Computed values

* gas-phase reaction AlF3 + NH3 → AlF2(NH2) + HF: CCSD(T)//PBE0-D3(BJ) (remark: not checked against measurements) 298 K reaction enthalpy 76.3 kJ mol⁻¹
* dissociation of Al(acac)Cl2* into Al(acac)Cl* and Cl* on Al/Ir-terminated IrAl(110), acac: acetylacetonate: harmonic transition-state theory on optB88-vdW//rev-vdW-DF2 (remark: the same calculation in rev-vdW-DF2 missed its lab check on barriers) log10 of the forward rate coefficient in s⁻¹ at 200 °C 8.5, log10 of the forward rate coefficient in s⁻¹ at 300 °C 9.2, log10 of the forward rate coefficient in s⁻¹ at 400 °C 9.7, log10 of the reverse rate constant in s⁻¹ at 300 °C, per site at unit coverages 6.6, log10 of the reaction probability per gas-surface collision at 300 °C 0.0
* orthorhombic ZrSi2 [No. 63], substitutional P (P_Zr) in the off-centre configuration: PBEsol + defect scattering theory (remark: not checked against measurements) direction-averaged residual resistivity per atomic percent in the dilute limit 29.6 μΩ cm per at.%
* otherwise H-passivated Si(001)-2×1 surface, reaction SiHCl(g) → SiHCl* (addition to dangling bonds; the Si atom bridges the two sites) at the two atoms of one dimer (bare Si and bare Si), surface cell area 2.36 nm²: rev-vdW-DF2//r2SCAN+rVV10 (remark: not checked against measurements) reaction energy ΔE, separated reactants → product -2.93 eV
* fcc copper grain boundary (Σ5, symmetric tilt, (210) plane, [001] axis): PBEsol + Landauer transport (remark: the same calculation in r2SCAN missed its lab check) RA product 0.140 fΩ m², electron reflection coefficient R (mean) 13.9 %, Landauer–Büttiker conductance per unit area 0.9976 ×10¹⁵ S/m²
* gas-phase dissociative ionization e⁻ + SnH2(vinyl) → SnH2⁺ (as loosely held pieces) + C2H3 + 2 e⁻: B2GP-PLYP-D3(BJ)//ωB97X-D3(BJ) (remark: not checked against measurements) minimum energy thermochemically required for the reaction at 0 K 9.70 eV
* bare TiN(100), reaction [C4H10O3P]* + Ru(tmm)(CO)3 → [C4H10O3P]Ru(tmm)(CO)2* + CO (Ru(tmm)(CO)3 = tricarbonyl(trimethylenemethane)ruthenium) at a full inhibitor layer of butylphosphonic acid (bound by BuPO3H2 → PC4H10O3* + ½ H2; 5.6 per nm²), 1.78 nm² cell: optB88-vdW//r2SCAN+rVV10 (remark: not checked against measurements; from a constrained structure, not a true saddle; its electronic state is in doubt) ΔE‡ (from the adsorbed state) 9.32 eV
* defect of charge +2 consisting of holes self-trapped as a peroxide in an amorphous oxide of indium, gallium and zinc in the atomic ratio 1:1:2, E_F at the conduction band minimum, pristine-film reference, on atoms within a few Å of an O site with states at the VBM (original first shell: 2 Zn at 1.82 and 1.91 Å, 1 In at 2.14 Å): HSE06 (remark: a learned potential made the glass; not checked against measurements, and a related check on crystals missed; one site in one model) ΔE_f (charge +2) 3.60 eV